Relaxed structures from a DFT study of these cases:
- H2 adsorbed on amorphous Si3N4 with 4.3 NH2 and 4.3 NH per nm², carrying the product of CoCp(CO)2 → Co(C5H5)(CO)* + CO
- the reaction Co(C5H5)(CO)* + H2 → CoH(C5H5)(CO)* + H* (with that H on an atom that held the fragment) on amorphous Si3N4 with 4.3 NH2 and 4.3 NH per nm², carrying the product of CoCp(CO)2 → Co(C5H5)(CO)* + CO
- the reaction Co(C5H5)(CO)* + H2 → Co(C5H5)(CO)(H2) (which leaves the surface, with the co-reactant's H-H bond parted) on amorphous Si3N4 with 4.3 NH2 and 4.3 NH per nm², carrying the product of CoCp(CO)2 → Co(C5H5)(CO)* + CO
- the reaction Co(C5H5)(CO)* + H2 → CoH(CO)* + CpH on amorphous Si3N4 with 4.3 NH2 and 4.3 NH per nm², carrying the product of CoCp(CO)2 → Co(C5H5)(CO)* + CO

They can include metastable forms and reference structures, such as a clean host or a free molecule. Learned potentials proposed many of the starting structures, and made any amorphous part.

A slab (1 C, 1 Co, 29 H, 46 N, 1 O and 31 Si atoms), relaxed in r2SCAN+rVV10 with the first 39 atoms held:
109
Lattice="10.7284 0 0 0.5929 10.8538 0 0 0 27.5" pbc="T T F"
H 2.188 4.547 6
H 5.754 2.33 6.18
H 10.494 4.26 6.169
H 3.997 7.335 6.398
H 6.981 8.052 6.418
H 3.483 2.948 6.589
H 6.258 10.457 6.727
H 5.228 4.858 6.786
Si 1.007 4.578 6.898
H 1.956 8.568 7.009
H 10.335 1.802 7.178
N 3.734 6.919 7.282
Si 5.192 1.868 7.478
N 3.711 2.662 7.536
N 8.811 6.255 7.483
H 2.967 10.382 7.474
N 5.474 0.144 7.553
H 8.732 0.884 7.606
H 11.187 8.916 7.608
N 0.959 6.191 7.706
Si 7.428 7.49 7.714
N 8.138 0.096 7.828
Si 4.791 5.75 7.882
Si 2.231 7.385 7.867
N 10.335 8.554 8.019
N 1.193 3.546 8.276
Si 10.277 6.88 8.401
N 3.258 10.443 8.433
Si 10.619 2.415 8.501
N 6.178 6.616 8.522
Si 6.696 0.455 8.708
N 6.376 2.136 8.84
Si 2.89 3.427 8.774
Si 9.291 9.658 8.783
Si 8.696 4.95 8.914
N 7.897 8.588 8.904
N 9.094 3.269 8.985
N 3.942 4.813 9.137
N 2.371 7.853 9.543
N 0.547 1.13 9.536
Si 2.269 0.794 9.615
Si 3.493 9.256 9.622
Si 7.496 3.033 9.841
N 9.797 5.981 9.791
N 7.273 4.744 9.885
N 3.062 2.27 10.016
N 4.982 8.614 9.988
Si 6.636 8.918 10.037
Si 6.422 6.2 10.218
N 7.095 10.534 10.341
N 9.639 10.531 10.297
Si 3.917 5.083 10.829
N 3.445 10.552 10.801
Si 10.516 0.278 10.859
Si 1.975 7.053 11.106
N 7.006 7.599 11.12
N 5.009 6.271 11.241
N 2.293 5.329 11.293
Si 10.03 5.764 11.449
N 7.791 2.492 11.468
Si 8.418 10.331 11.498
Si 3.643 2.444 11.648
N 4.613 3.791 11.632
Si 4.734 7.933 11.614
N 0.981 9.698 11.579
N 10.514 4.131 11.8
N 0.4 7.058 11.799
N 3.047 7.981 12.135
N 4.758 1.274 12.234
N 10.475 1.372 12.212
Si 4.42 10.703 12.246
Si 9.436 2.786 12.264
N 8.985 8.851 12.291
Si 1.423 4.236 12.397
Si 10.647 8.605 12.389
H 5.093 4.001 12.503
N 8.707 6.025 12.499
Si 6.469 1.766 12.552
N 2.198 2.681 12.627
Si 7.931 7.529 12.553
N 5.26 9.266 12.591
Si 2.194 9.381 12.773
N 7.321 0.324 12.876
Si 1.249 1.326 13.194
H 8.586 5.349 13.243
N 2.98 10.827 13.283
H 5.874 9.149 13.391
H 7.766 0.081 13.76
N 6.242 2.881 13.831
N 9.115 3.206 13.919
N 0.881 8.903 13.884
N 1.294 4.816 14.027
H 0.927 5.752 14.145
N 7.145 7.746 14.067
H 7.054 3.38 14.169
H 9.886 3.721 14.336
H 6.643 6.984 14.501
H 1.005 8.144 14.547
H 8.786 2.486 14.552
H 5.637 2.591 14.586
H 2.116 4.705 14.606
N 0.644 1.163 14.83
H 7.705 8.238 14.755
Co 10.622 10.333 14.994
H 10.812 1.918 15.2
H 9.699 9.226 15.296
H 1.392 0.967 15.489
C 8.897 0.323 15.857
O 8.026 0.884 16.407

A slab (6 C, 1 Co, 35 H, 46 N, 1 O and 31 Si atoms), relaxed in r2SCAN+rVV10 with the first 39 atoms held:
120
Lattice="10.7284 0 0 0.5929 10.8538 0 0 0 27.5" pbc="T T F"
H 2.188 4.547 6
H 5.754 2.33 6.18
H 10.494 4.26 6.169
H 3.997 7.335 6.398
H 6.981 8.052 6.418
H 3.483 2.948 6.589
H 6.258 10.457 6.727
H 5.228 4.858 6.786
Si 1.007 4.578 6.898
H 1.956 8.568 7.009
H 10.335 1.802 7.178
N 3.734 6.919 7.282
Si 5.192 1.868 7.478
N 3.711 2.662 7.536
N 8.811 6.255 7.483
H 2.967 10.382 7.474
N 5.474 0.144 7.553
H 8.732 0.884 7.606
H 11.187 8.916 7.608
N 0.959 6.191 7.706
Si 7.428 7.49 7.714
N 8.138 0.096 7.828
Si 4.791 5.75 7.882
Si 2.231 7.385 7.867
N 10.335 8.554 8.019
N 1.193 3.546 8.276
Si 10.277 6.88 8.401
N 3.258 10.443 8.433
Si 10.619 2.415 8.501
N 6.178 6.616 8.522
Si 6.696 0.455 8.708
N 6.376 2.136 8.84
Si 2.89 3.427 8.774
Si 9.291 9.658 8.783
Si 8.696 4.95 8.914
N 7.897 8.588 8.904
N 9.094 3.269 8.985
N 3.942 4.813 9.137
N 2.371 7.853 9.543
Si 2.25 0.794 9.615
N 0.531 1.141 9.568
Si 3.477 9.262 9.636
N 9.79 5.974 9.785
Si 7.495 3.03 9.851
N 7.281 4.751 9.906
N 3.073 2.257 9.991
N 4.978 8.642 9.986
Si 6.626 8.936 10.009
Si 6.408 6.204 10.219
N 7.104 10.535 10.336
N 9.655 10.512 10.312
Si 3.929 5.07 10.827
N 3.383 10.555 10.815
Si 10.521 0.283 10.917
Si 2.012 7.055 11.101
N 4.998 6.273 11.224
N 6.932 7.649 11.159
N 2.314 5.329 11.303
Si 10.037 5.753 11.44
N 7.781 2.457 11.469
Si 8.429 10.303 11.494
Si 3.645 2.442 11.617
N 4.655 3.767 11.592
Si 4.799 7.947 11.626
N 0.414 7.042 11.726
N 0.936 9.696 11.67
N 10.5 4.118 11.803
N 3.084 8.007 12.127
N 4.71 1.244 12.227
N 10.478 1.361 12.291
Si 9.428 2.768 12.289
N 8.972 8.823 12.327
Si 4.32 10.703 12.286
Si 1.42 4.24 12.382
Si 10.632 8.535 12.388
Si 6.423 1.736 12.532
H 5.101 3.987 12.481
N 8.762 6.058 12.54
N 2.216 2.709 12.569
Si 7.888 7.505 12.584
N 5.216 9.287 12.693
Si 2.158 9.341 12.823
N 7.238 0.264 12.856
H 6.175 9.585 12.853
H 8.433 5.276 13.095
Si 1.284 1.418 13.298
N 2.895 10.812 13.333
H 7.6 0.046 13.777
N 6.205 2.816 13.831
N 9.024 3.209 13.921
N 0.928 8.559 13.88
N 1.261 4.834 14.008
N 6.97 7.427 14.018
H 1.203 7.605 14.101
H 6.989 3.343 14.189
H 0.631 5.609 14.172
H 6.248 8.091 14.25
H 9.816 3.68 14.348
H 8.787 2.424 14.522
H 5.5 2.607 14.521
H 2.106 4.955 14.552
H 7.46 7.118 14.845
N 1.017 1.843 14.917
H 0.865 2.812 15.15
O 8.516 0.039 15.499
H 0.549 1.184 15.523
H 3.382 8.248 15.542
C 10.057 10.202 15.531
Co 0.729 9.29 15.712
H 9.457 6.127 15.751
H 9.748 6.817 15.802
C 2.64 8.588 16.254
H 3.101 10.761 16.402
H 1.522 6.693 16.742
C 2.496 9.92 16.699
C 1.636 7.76 16.866
C 1.341 9.944 17.532
C 0.827 8.602 17.652
H 0.93 10.812 18.026
H 10.698 8.306 18.236

A slab (6 C, 1 Co, 35 H, 46 N, 1 O and 31 Si atoms), relaxed in r2SCAN+rVV10 with the first 39 atoms held:
120
Lattice="10.7284 0 0 0.5929 10.8538 0 0 0 27.5" pbc="T T F"
H 2.188 4.547 6
H 5.754 2.33 6.18
H 10.494 4.26 6.169
H 3.997 7.335 6.398
H 6.981 8.052 6.418
H 3.483 2.948 6.589
H 6.258 10.457 6.727
H 5.228 4.858 6.786
Si 1.007 4.578 6.898
H 1.956 8.568 7.009
H 10.335 1.802 7.178
N 3.734 6.919 7.282
Si 5.192 1.868 7.478
N 3.711 2.662 7.536
N 8.811 6.255 7.483
H 2.967 10.382 7.474
N 5.474 0.144 7.553
H 8.732 0.884 7.606
H 11.187 8.916 7.608
N 0.959 6.191 7.706
Si 7.428 7.49 7.714
N 8.138 0.096 7.828
Si 4.791 5.75 7.882
Si 2.231 7.385 7.867
N 10.335 8.554 8.019
N 1.193 3.546 8.276
Si 10.277 6.88 8.401
N 3.258 10.443 8.433
Si 10.619 2.415 8.501
N 6.178 6.616 8.522
Si 6.696 0.455 8.708
N 6.376 2.136 8.84
Si 2.89 3.427 8.774
Si 9.291 9.658 8.783
Si 8.696 4.95 8.914
N 7.897 8.588 8.904
N 9.094 3.269 8.985
N 3.942 4.813 9.137
N 2.371 7.853 9.543
Si 2.25 0.794 9.615
N 0.531 1.141 9.567
Si 3.477 9.262 9.636
N 9.79 5.974 9.785
Si 7.495 3.03 9.85
N 7.281 4.751 9.906
N 3.073 2.257 9.991
N 4.979 8.642 9.986
Si 6.626 8.936 10.009
Si 6.409 6.204 10.219
N 7.105 10.535 10.336
N 9.655 10.512 10.312
Si 3.929 5.07 10.827
N 3.384 10.555 10.815
Si 10.521 0.283 10.917
Si 2.012 7.055 11.101
N 4.998 6.273 11.224
N 6.932 7.649 11.159
N 2.314 5.329 11.304
Si 10.037 5.753 11.44
N 7.782 2.457 11.469
Si 8.429 10.303 11.494
Si 3.645 2.443 11.617
N 4.655 3.767 11.592
Si 4.8 7.947 11.626
N 0.414 7.042 11.727
N 0.936 9.696 11.67
N 10.5 4.118 11.802
N 3.085 8.008 12.127
N 4.71 1.245 12.227
N 10.478 1.361 12.29
Si 9.428 2.768 12.288
N 8.972 8.824 12.328
Si 4.321 10.703 12.286
Si 1.419 4.24 12.382
Si 10.633 8.535 12.389
Si 6.423 1.736 12.532
H 5.102 3.988 12.48
N 8.763 6.059 12.541
N 2.216 2.709 12.57
Si 7.888 7.505 12.584
N 5.217 9.287 12.692
Si 2.159 9.342 12.822
N 7.239 0.265 12.856
H 6.176 9.585 12.854
H 8.433 5.276 13.095
Si 1.284 1.418 13.297
N 2.896 10.812 13.332
H 7.599 0.045 13.777
N 6.206 2.817 13.831
N 9.026 3.209 13.921
N 0.929 8.56 13.881
N 1.256 4.831 14.01
N 6.969 7.426 14.017
H 1.205 7.606 14.1
H 6.991 3.343 14.189
H 0.63 5.608 14.174
H 6.247 8.09 14.25
H 9.817 3.684 14.345
H 8.791 2.425 14.524
H 5.5 2.609 14.521
H 2.098 4.941 14.561
H 7.458 7.115 14.844
N 1.018 1.834 14.919
H 0.847 2.798 15.159
O 8.505 0.022 15.503
H 0.563 1.162 15.522
C 10.051 10.19 15.533
H 3.343 8.159 15.559
Co 0.726 9.285 15.714
H 9.406 6.127 15.79
H 9.699 6.815 15.839
C 2.616 8.539 16.265
H 3.149 10.701 16.36
C 2.518 9.887 16.679
H 1.446 6.691 16.807
C 1.592 7.757 16.901
C 1.37 9.968 17.514
C 0.811 8.647 17.665
H 0.396 0.007 17.988
H 10.674 8.395 18.258

A slab (6 C, 1 Co, 33 H, 46 N, 1 O and 31 Si atoms), relaxed in r2SCAN+rVV10 with the first 39 atoms held:
118
Lattice="10.7284 0 0 0.5929 10.8538 0 0 0 27.5" pbc="T T F"
H 2.188 4.547 6
H 5.754 2.33 6.18
H 10.494 4.26 6.169
H 3.997 7.335 6.398
H 6.981 8.052 6.418
H 3.483 2.948 6.589
H 6.258 10.457 6.727
H 5.228 4.858 6.786
Si 1.007 4.578 6.898
H 1.956 8.568 7.009
H 10.335 1.802 7.178
N 3.734 6.919 7.282
Si 5.192 1.868 7.478
N 3.711 2.662 7.536
N 8.811 6.255 7.483
H 2.967 10.382 7.474
N 5.474 0.144 7.553
H 8.732 0.884 7.606
H 11.187 8.916 7.608
N 0.959 6.191 7.706
Si 7.428 7.49 7.714
N 8.138 0.096 7.828
Si 4.791 5.75 7.882
Si 2.231 7.385 7.867
N 10.335 8.554 8.019
N 1.193 3.546 8.276
Si 10.277 6.88 8.401
N 3.258 10.443 8.433
Si 10.619 2.415 8.501
N 6.178 6.616 8.522
Si 6.696 0.455 8.708
N 6.376 2.136 8.84
Si 2.89 3.427 8.774
Si 9.291 9.658 8.783
Si 8.696 4.95 8.914
N 7.897 8.588 8.904
N 9.094 3.269 8.985
N 3.942 4.813 9.137
N 2.371 7.853 9.543
Si 2.251 0.794 9.615
N 0.532 1.142 9.567
Si 3.478 9.262 9.636
N 9.789 5.974 9.785
Si 7.495 3.03 9.851
N 7.282 4.751 9.907
N 3.073 2.257 9.991
N 4.979 8.641 9.986
Si 6.626 8.935 10.009
Si 6.408 6.204 10.219
N 7.104 10.535 10.335
N 9.655 10.514 10.311
Si 3.929 5.07 10.827
N 3.385 10.555 10.815
Si 10.521 0.284 10.916
Si 2.012 7.055 11.101
N 4.998 6.273 11.224
N 6.933 7.648 11.159
N 2.314 5.329 11.303
Si 10.038 5.753 11.441
N 7.782 2.456 11.469
Si 8.429 10.304 11.493
Si 3.644 2.442 11.617
N 4.655 3.767 11.593
Si 4.799 7.947 11.627
N 0.415 7.042 11.727
N 0.938 9.696 11.665
N 10.5 4.118 11.801
N 3.084 8.007 12.127
N 4.71 1.245 12.227
N 10.478 1.36 12.291
Si 9.429 2.767 12.289
N 8.973 8.825 12.324
Si 4.321 10.703 12.286
Si 1.419 4.239 12.381
Si 10.633 8.537 12.386
Si 6.423 1.736 12.532
H 5.101 3.987 12.481
N 8.768 6.062 12.548
N 2.215 2.709 12.569
Si 7.891 7.507 12.584
N 5.217 9.286 12.692
Si 2.158 9.343 12.821
N 7.236 0.263 12.855
H 6.177 9.586 12.852
H 8.426 5.275 13.089
Si 1.285 1.417 13.299
N 2.896 10.811 13.332
H 7.606 0.053 13.775
N 6.206 2.817 13.831
N 9.026 3.206 13.921
N 0.926 8.566 13.878
N 1.257 4.832 14.009
N 6.974 7.43 14.02
H 1.201 7.613 14.103
H 6.995 3.336 14.191
H 0.645 5.623 14.161
H 9.809 3.694 14.344
H 6.255 8.096 14.254
H 8.801 2.421 14.525
H 5.502 2.606 14.522
H 2.101 4.938 14.557
H 7.465 7.122 14.847
N 1.023 1.832 14.921
H 0.847 2.795 15.161
O 8.527 0.091 15.485
H 0.573 1.158 15.525
C 10.051 10.23 15.518
H 3.313 8.138 15.585
Co 0.701 9.289 15.709
C 2.576 8.515 16.284
H 3.127 10.67 16.416
C 2.482 9.858 16.711
H 1.379 6.672 16.785
C 1.533 7.735 16.894
C 1.319 9.94 17.528
C 0.749 8.621 17.656
H 0.939 10.829 18.008
H 10.601 8.369 18.233

A slab (28 H, 46 N and 31 Si atoms), relaxed in r2SCAN+rVV10 with the first 39 atoms held:
105
Lattice="10.7284 0 0 0.5929 10.8538 0 0 0 27.5" pbc="T T F"
H 2.188 4.547 6
H 5.754 2.33 6.18
H 10.494 4.26 6.169
H 3.997 7.335 6.398
H 6.981 8.052 6.418
H 3.483 2.948 6.589
H 6.258 10.457 6.727
H 5.228 4.858 6.786
Si 1.007 4.578 6.898
H 1.956 8.568 7.009
H 10.335 1.802 7.178
N 3.734 6.919 7.282
Si 5.192 1.868 7.478
N 3.711 2.662 7.536
N 8.811 6.255 7.483
H 2.967 10.382 7.474
N 5.474 0.144 7.553
H 8.732 0.884 7.606
H 11.187 8.916 7.608
N 0.959 6.191 7.706
Si 7.428 7.49 7.714
N 8.138 0.096 7.828
Si 4.791 5.75 7.882
Si 2.231 7.385 7.867
N 10.335 8.554 8.019
N 1.193 3.546 8.276
Si 10.277 6.88 8.401
N 3.258 10.443 8.433
Si 10.619 2.415 8.501
N 6.178 6.616 8.522
Si 6.696 0.455 8.708
N 6.376 2.136 8.84
Si 2.89 3.427 8.774
Si 9.291 9.658 8.783
Si 8.696 4.95 8.914
N 7.897 8.588 8.904
N 9.094 3.269 8.985
N 3.942 4.813 9.137
N 2.371 7.853 9.543
Si 2.256 0.797 9.613
N 0.537 1.143 9.565
Si 3.473 9.264 9.64
Si 7.495 3.03 9.846
N 9.789 5.979 9.785
N 7.28 4.749 9.906
N 3.078 2.261 9.995
N 4.974 8.64 9.989
Si 6.623 8.931 10.008
Si 6.404 6.202 10.217
N 7.104 10.533 10.341
N 9.654 10.522 10.304
Si 3.922 5.075 10.825
N 3.399 10.565 10.812
Si 10.532 0.266 10.906
Si 2.002 7.067 11.113
N 6.937 7.64 11.146
N 4.995 6.273 11.226
N 2.307 5.334 11.294
Si 10.042 5.754 11.439
N 7.782 2.452 11.466
Si 8.437 10.296 11.485
Si 3.647 2.439 11.622
N 4.645 3.773 11.602
Si 4.782 7.947 11.628
N 0.958 9.669 11.613
N 10.507 4.11 11.771
N 0.411 7.035 11.761
N 3.078 8.013 12.141
N 4.72 1.246 12.238
N 10.478 1.351 12.282
Si 9.44 2.766 12.266
N 8.968 8.816 12.309
Si 4.326 10.699 12.284
Si 1.423 4.235 12.366
Si 10.641 8.55 12.409
Si 6.434 1.736 12.535
H 5.091 4.009 12.483
N 8.76 6.047 12.536
N 2.208 2.697 12.57
Si 7.892 7.496 12.563
N 5.224 9.283 12.692
Si 2.133 9.347 12.845
H 6.188 9.575 12.829
N 7.276 0.273 12.86
H 8.414 5.257 13.068
Si 1.281 1.398 13.28
N 2.906 10.813 13.33
H 8.176 10.831 13.773
N 6.233 2.796 13.851
N 9.059 3.251 13.895
N 0.847 8.782 13.874
N 1.278 4.825 13.998
N 6.972 7.421 13.999
H 0.967 5.786 14.073
H 6.993 3.371 14.186
H 6.216 8.045 14.23
H 9.83 3.793 14.278
H 8.842 2.5 14.539
H 5.474 2.663 14.499
H 2.11 4.706 14.563
H 0.954 8.101 14.61
H 7.398 7.013 14.816
N 0.993 1.729 14.927
H 0.585 2.597 15.232
H 0.771 0.957 15.536

A molecule (6 C, 1 Co, 7 H and 1 O atoms), relaxed in r2SCAN+rVV10:
15
pbc="F F F"
Co -0.487 0.421 -0.434
C -0.313 -1.433 0.461
C 0.576 -1.309 -0.65
C 1.473 -0.232 -0.373
C 1.126 0.315 0.883
C 0.017 -0.43 1.401
H -1.12 -2.143 0.547
H 0.568 -1.916 -1.54
H 2.252 0.124 -1.027
H 1.596 1.161 1.359
H -0.491 -0.242 2.334
C -1.31 1.874 -0.122
O -1.888 2.854 0.039
H -1.7 0.01 -1.108
H -0.3 0.945 -1.771

A slab (6 C, 1 Co, 33 H, 46 N, 1 O and 31 Si atoms), relaxed in r2SCAN+rVV10 with the first 39 atoms held:
118
Lattice="10.7284 0 0 0.5929 10.8538 0 0 0 27.5" pbc="T T F"
H 2.188 4.547 6
H 5.754 2.33 6.18
H 10.494 4.26 6.169
H 3.997 7.335 6.398
H 6.981 8.052 6.418
H 3.483 2.948 6.589
H 6.258 10.457 6.727
H 5.228 4.858 6.786
Si 1.007 4.578 6.898
H 1.956 8.568 7.009
H 10.335 1.802 7.178
N 3.734 6.919 7.282
Si 5.192 1.868 7.478
N 3.711 2.662 7.536
N 8.811 6.255 7.483
H 2.967 10.382 7.474
N 5.474 0.144 7.553
H 8.732 0.884 7.606
H 11.187 8.916 7.608
N 0.959 6.191 7.706
Si 7.428 7.49 7.714
N 8.138 0.096 7.828
Si 4.791 5.75 7.882
Si 2.231 7.385 7.867
N 10.335 8.554 8.019
N 1.193 3.546 8.276
Si 10.277 6.88 8.401
N 3.258 10.443 8.433
Si 10.619 2.415 8.501
N 6.178 6.616 8.522
Si 6.696 0.455 8.708
N 6.376 2.136 8.84
Si 2.89 3.427 8.774
Si 9.291 9.658 8.783
Si 8.696 4.95 8.914
N 7.897 8.588 8.904
N 9.094 3.269 8.985
N 3.942 4.813 9.137
N 2.371 7.853 9.543
Si 2.248 0.793 9.613
N 0.528 1.142 9.571
Si 3.475 9.262 9.637
Si 7.493 3.033 9.847
N 9.798 5.955 9.787
N 7.276 4.751 9.897
N 3.071 2.255 9.987
N 4.976 8.644 9.989
Si 6.625 8.936 10.008
Si 6.411 6.205 10.22
N 7.102 10.537 10.334
N 9.651 10.51 10.312
Si 3.928 5.078 10.823
N 3.378 10.556 10.815
Si 10.514 0.282 10.915
Si 2.004 7.068 11.098
N 5 6.275 11.227
N 6.933 7.651 11.158
N 2.316 5.343 11.296
N 7.773 2.469 11.47
Si 10.047 5.758 11.455
Si 8.423 10.306 11.495
Si 3.64 2.44 11.611
N 4.642 3.77 11.592
Si 4.796 7.95 11.629
N 0.401 7.073 11.684
N 0.935 9.71 11.686
N 10.518 4.128 11.873
N 3.081 8.012 12.131
N 4.705 1.244 12.223
N 10.455 1.365 12.287
Si 9.411 2.783 12.302
N 8.96 8.834 12.333
Si 4.312 10.702 12.283
Si 1.455 4.272 12.404
Si 10.623 8.542 12.386
Si 6.413 1.744 12.525
H 5.091 3.99 12.478
N 8.747 6.056 12.525
N 2.212 2.698 12.563
Si 7.886 7.505 12.583
N 5.213 9.289 12.696
Si 2.147 9.334 12.846
H 6.172 9.591 12.85
N 7.234 0.278 12.853
Si 1.251 1.42 13.243
H 8.521 5.307 13.172
N 2.888 10.822 13.337
H 7.581 0.047 13.776
N 6.175 2.821 13.826
N 8.971 3.177 13.934
N 1.486 5.117 13.924
N 0.907 8.539 13.88
N 6.972 7.423 14.024
H 1.12 7.562 14.095
H 6.909 3.42 14.173
H 2.408 5.462 14.169
H 6.276 8.11 14.27
H 8.536 2.404 14.432
H 5.444 2.633 14.492
H 9.823 3.366 14.455
H 1.124 4.593 14.712
N 0.819 1.957 14.829
H 7.477 7.116 14.843
H 0.263 1.263 15.326
H 1.648 2.125 15.39
C 9.992 10.18 15.515
O 9.023 10.845 15.509
H 3.224 8.011 15.612
Co 0.679 9.295 15.697
C 2.515 8.459 16.298
H 3.195 10.579 16.323
C 2.498 9.828 16.658
H 1.231 6.711 16.886
C 1.445 7.765 16.953
C 1.351 10.013 17.476
C 0.713 8.733 17.67
H 0.427 0.09 17.913
H 10.555 8.559 18.259

A slab (28 H, 46 N and 31 Si atoms), relaxed in r2SCAN+rVV10 with the first 39 atoms held:
105
Lattice="10.7284 0 0 0.5929 10.8538 0 0 0 27.5" pbc="T T F"
H 2.188 4.547 6
H 5.754 2.33 6.18
H 10.494 4.26 6.169
H 3.997 7.335 6.398
H 6.981 8.052 6.418
H 3.483 2.948 6.589
H 6.258 10.457 6.727
H 5.228 4.858 6.786
Si 1.007 4.578 6.898
H 1.956 8.568 7.009
H 10.335 1.802 7.178
N 3.734 6.919 7.282
Si 5.192 1.868 7.478
N 3.711 2.662 7.536
N 8.811 6.255 7.483
H 2.967 10.382 7.474
N 5.474 0.144 7.553
H 8.732 0.884 7.606
H 11.187 8.916 7.608
N 0.959 6.191 7.706
Si 7.428 7.49 7.714
N 8.138 0.096 7.828
Si 4.791 5.75 7.882
Si 2.231 7.385 7.867
N 10.335 8.554 8.019
N 1.193 3.546 8.276
Si 10.277 6.88 8.401
N 3.258 10.443 8.433
Si 10.619 2.415 8.501
N 6.178 6.616 8.522
Si 6.696 0.455 8.708
N 6.376 2.136 8.84
Si 2.89 3.427 8.774
Si 9.291 9.658 8.783
Si 8.696 4.95 8.914
N 7.897 8.588 8.904
N 9.094 3.269 8.985
N 3.942 4.813 9.137
N 2.371 7.853 9.543
Si 2.254 0.796 9.612
N 0.534 1.144 9.568
Si 3.473 9.263 9.638
Si 7.492 3.033 9.843
N 9.797 5.963 9.787
N 7.275 4.749 9.897
N 3.077 2.261 9.993
N 4.974 8.64 9.991
Si 6.623 8.931 10.009
Si 6.407 6.203 10.219
N 7.101 10.533 10.341
N 9.649 10.518 10.304
Si 3.919 5.083 10.822
N 3.397 10.564 10.811
Si 10.521 0.268 10.902
Si 1.998 7.078 11.109
N 6.938 7.642 11.147
N 4.998 6.273 11.23
N 2.308 5.348 11.291
N 7.771 2.462 11.466
Si 10.057 5.752 11.45
Si 8.433 10.296 11.489
Si 3.64 2.435 11.62
N 4.634 3.775 11.606
Si 4.782 7.948 11.631
N 0.958 9.686 11.624
N 0.406 7.058 11.727
N 10.533 4.111 11.819
N 3.077 8.016 12.147
N 4.717 1.244 12.229
N 10.447 1.354 12.279
Si 9.423 2.789 12.273
N 8.964 8.823 12.316
Si 4.322 10.699 12.281
Si 1.459 4.264 12.399
Si 10.64 8.553 12.407
Si 6.426 1.741 12.527
H 5.053 4.042 12.488
N 8.751 6.039 12.513
N 2.208 2.683 12.573
Si 7.897 7.49 12.562
N 5.222 9.285 12.695
H 6.186 9.577 12.828
N 7.272 0.284 12.859
Si 2.128 9.351 12.857
Si 1.242 1.398 13.231
H 8.527 5.28 13.15
N 2.905 10.83 13.331
H 8.16 10.84 13.774
N 6.22 2.745 13.896
N 8.987 3.272 13.882
N 1.48 5.023 13.948
N 0.846 8.767 13.875
H 2.064 5.84 14.05
N 6.976 7.408 14.002
H 6.801 3.544 14.091
H 6.242 8.057 14.238
H 8.473 2.604 14.443
H 5.329 2.759 14.364
H 9.81 3.556 14.403
H 0.945 8.031 14.56
N 0.761 1.851 14.83
H 1.546 4.42 14.755
H 7.432 7.041 14.822
H 10.666 1.364 15.161
H 1.497 1.706 15.511

A molecule (6 C, 1 Co, 7 H and 1 O atoms), relaxed in r2SCAN+rVV10:
15
pbc="F F F"
Co -0.031 0.622 -0.46
C -1.054 -1.052 0.214
C 0.018 -1.428 -0.646
C 1.233 -0.962 -0.073
C 0.925 -0.292 1.143
C -0.489 -0.343 1.31
H -2.101 -1.249 0.052
H -0.075 -1.953 -1.583
H 2.214 -1.072 -0.505
H 1.629 0.186 1.805
H -1.043 0.106 2.12
C -0.662 2.182 -0.246
O -1.074 3.251 -0.152
H -0.539 0.726 -1.812
H 1.048 1.278 -1.168
